Simulation summary

* Yb₃Si₅ (space group P31m, #157), Ge-for-Si substitution (3-fold site), substitution level 1/15: HSE06 (remark: doubtful: it includes the strain energy of another functional's geometry) ΔE_sub 0.09 eV